First-principles data

Calculations on Gd on Sr's site in Sr3GaN3 (space group P63/m) (in the growth that favours it most) with r²SCAN with HSE06 band edges (remark: further charges may be stable) yield a formation energy with the Fermi level at midgap of -0.14 eV. Calculations on magnesium on the thulium site (Mg_Tm) in double perovskite Ba2TmNbO6 (under the most favorable growth conditions for the defect) with r²SCAN with HSE06 band edges (remark: further charges may be stable) yield a formation energy with the Fermi level at midgap of -0.32 eV. Calculations on antisite tantalum on the aluminum sublattice (Ta_Al) in AlTaO4 (aluminum tantalate) (space group #109) (under the most favorable growth conditions for the defect) with r²SCAN with HSE06 band edges yield a formation energy with the Fermi level at midgap of -2.33 eV. With r²SCAN with HSE06 band edges, we obtain for Mn on Ga's site in SrGa2O4 (space group P21/c) (site 4e at 0.22 0.56 0.37, in the growth that favours it most) (remark: further charges may be stable) a formation energy with the Fermi level at midgap of 0.85 eV. With r²SCAN with HSE06 band edges, we obtain for F on O's site in Ba2InNbO6 (space group Fm-3m) (in the growth that favours it most) (remark: further charges may be stable) a formation energy with the Fermi level at midgap of -0.09 eV. With r²SCAN with HSE06 band edges, we obtain for Cl on O's site in Ca2Ta2O7 (space group C2/m) (site 8j at 0.23 0.16 0.21, in the growth that favours it most) a formation energy with the Fermi level at midgap of 0.53 eV. With r²SCAN with HSE06 band edges, we obtain for nitrogen on the oxygen site (N_O) in La6WO12 (space group #148) (at (0.04, 0.86, 0.89), Wyckoff 18f, defect E_form minimized over allowed chemical potentials) a formation energy with the Fermi level at midgap of 1.42 eV. With r²SCAN with HSE06 band edges, we obtain for chlorine on the oxygen site (Cl_O) in Sn3GeO8 (space group #71) (Wyckoff position 4h (0, 0.2, 0.5), at the chemical potential limit most favourable to the defect) (remark: further charges may be stable) a formation energy with the Fermi level at midgap of 1.08 eV.